With r2SCAN with spin–orbit coupling, we obtain for electrons in the conduction band of orthorhombic TiCa2O4 (space group Pnma, #62) a 300 K Seebeck coefficient when doped to 1e+18 carriers per cubic centimeter of -506 μV K⁻¹, a 300 K Seebeck coefficient when doped to 1e+19 carriers per cubic centimeter of -310 μV K⁻¹, a 300 K Seebeck coefficient when doped to 1e+20 carriers per cubic centimeter of -134 μV K⁻¹ and a 300 K Seebeck coefficient when doped to 1e+21 carriers per cubic centimeter of -34 μV K⁻¹. Calculations on La2CoCrO6 (space group R-3) (at 300 K) with r2SCAN+U yield a κL along a of 3.5 W m-1 K-1, a lattice thermal conductivity κl in the b direction of 3.5 W m-1 K-1 and a lattice part of the thermal conductivity along c of 4.5 W m-1 K-1.